DFT results

## Ru (0001), bare, reaction Ir(MeCp)(chd) → Ir(chd)* + MeCp* (Ir(MeCp)(chd) = (1,3-cyclohexadiene)(methylcyclopentadienyl)iridium), 1.01 nm² cell
RPBE//r²SCAN+rVV10 results
remark: r2SCAN+rVV10 missed its lab check on barriers; a higher saddle may lie on the way; crowded by its periodic images
ΔE<sub>TS</sub> (vs. separated reactants): -0.36 eV

## Cu (111), bare, reaction RuO4 → RuO3* + O* at a full inhibitor layer of octylphosphonic acid (bound by OctPO3H2 → PC8H18O3* + ½ H2; 5.4 per nm²), 1.48 nm² cell
rev-vdW-DF2//r²SCAN+rVV10 results
remark: not checked against measurements; a higher saddle may lie on the way; the inhibitors move aside, over an unknown barrier
ΔE<sub>TS</sub> (vs. separated reactants): 2.04 eV
transition-state energy relative to the adsorbed state: 2.36 eV
increase in TS energy caused by the inhibitor, relative to the uninhibited surface, each at its best site: 3.83 eV